{"formula": "initially clean ZrN(100) after adsorption of 9.5 F atoms per nm²", "case": "removal of one surface atom as ZrF4(g), periodic surface cell, 0.84 nm² in area", "xc": "RPBE//r2SCAN+rVV10", "remark": "not checked against measurements; a rebuilt layer, which a real surface needn't reach; an upper bound; its electronic state is in doubt", "energy cost of removal at the easiest site found, with any ligands abstracted from the surface [eV]": 2.14}